[HSE06] CaO8S2Sr (space group P-1, No. 2): formation energy = -2.3 eV/atom
[r²SCAN] Nb9O25P (space group C2, No. 5): formation energy = -2.9 eV/atom